Q: What does r2SCAN+rVV10 with HSE06 band edges give for a film of Rh(001) on Si-terminated La2SiO5(010) (X1 oxyorthosilicate structure)?
A: The electron injection barrier is 2.84 eV.

Q: What does r2SCAN+rVV10 with HSE06 band edges give for a film of Ti(10-11) (P6_3/mmc) on AgAuF4(100) (I4/mcm) (remark: this method failed a lab check: a barrier's change between two metals on one substrate)?
A: The electron injection barrier is 0.490 eV and the hole injection barrier is 1.81 eV.

Task: estimate the r2SCAN+rVV10 with HSE06 band edges result for a film of Ti5Si4(100) (P4_12_12) on NaTmS2(0001) (R-3m) (remark: this method failed a lab check: a barrier's change between two metals on one substrate; 4f levels left out).
Answer: electron injection barrier 0.670 eV and hole injection barrier 2.50 eV

Task: estimate the r2SCAN+rVV10 with HSE06 band edges result for a film of Au(100) (Fm-3m) on NdS2(100) (P2_1/c) (remark: this method failed a lab check: a barrier's change between two metals on one substrate; 4f levels left out).
Answer: electron injection barrier -0.125 eV and hole injection barrier 1.14 eV

Task: estimate the r2SCAN with HSE06 band edges result for the NbSi2/BeTe(110) contact (remark: this method failed a lab check: a barrier's change between two contacts on one III–V crystal; this method failed a lab check: a barrier's change between two nitrides or other such compounds on Si or Ge).
Answer: electron injection barrier 1.81 eV and hole injection barrier 0.596 eV

Q: What does r2SCAN+rVV10 with HSE06 band edges give for a film of TmTl(100) (Pm-3m) on WO3(001) (P4/nmm) (remark: this method failed a lab check: a barrier's change between two metals on one substrate; 4f levels left out)?
A: The electron injection barrier is -1.06 eV and the hole injection barrier is 2.73 eV.

Q: What does r2SCAN+rVV10 with HSE06 band edges give for a film of Ag(110) (Fm-3m) on CaGa2As2(11-20) (R-3m) (remark: this method failed a lab check: a barrier's change between two metals on one substrate)?
A: The electron injection barrier is 0.797 eV and the hole injection barrier is -0.394 eV.

Task: estimate the r2SCAN+rVV10 with HSE06 band edges result for the HfTe2–ML InSe interface (remark: this method failed a lab check: a barrier's change between two contacts, against spectra).
Answer: electron injection barrier 0.817 eV and hole injection barrier 1.60 eV